Computed values

compound; case; method; remark; result
low-cristobalite SiO2(101) with 4.9 single silanol groups per square nanometre; "reaction O-HfCl3* + N2H4 → O-HfCl2(NHNH2)* + HCl (co-reactant's ligand exchange; following O-H* + HfCl4 → O-HfCl3* + HCl; the grafted Hf is bonded to one O and one OH of the surface), 1.63 nm² slab cell"; HSE06-D3(BJ)//r2SCAN+rVV10; not checked against measurements; "E_ads before reaction (negative = bound) -1.38 eV; reaction energy from separated reactants to separated products 0.51 eV; energy of the separated products relative to the separated reactants, at the best site found 0.38 eV; energy of the adsorbed products relative to the separated reactants, before desorption 0.14 eV; ΔE_des of the gaseous product 0.37 eV"
hydrogen-terminated Si(001)-2×1 surface; "reaction SiH4(g) + H* → SiH3* + H2(g) (exchange with a surface group; the two bonds swap partners) at a surface Ge atom next to Ge, 2.36 nm² slab cell"; ωB97M-V//r2SCAN+rVV10; not checked against measurements; "E_ads before reaction (negative = bound) -0.26 eV; reaction energy from separated reactants to separated products -0.24 eV; energy of the adsorbed products relative to the separated reactants, before desorption -0.27 eV; ΔE_des of the gaseous product 0.03 eV"
Cl-terminated Si(100)-(2×1) (one Cl per dimer atom); etch step (*Si)2(*SiCl)SiCl + MeOH(g) → (*Si)2(*SiCl)Si(OCH3) + HCl(g) (MeOH replacing Cl), periodic slab with a lateral area of 1.18 nm²; rev-vdW-DF2//r2SCAN+rVV10; not checked against measurements; "adsorption energy E_ads before reaction (negative = exothermic) -0.18 eV; reaction energy from separated reactants to separated products 0.05 eV; reaction energy before product desorption (relative to isolated reactants) 0.05 eV; E_des of the gaseous product 0.00 eV"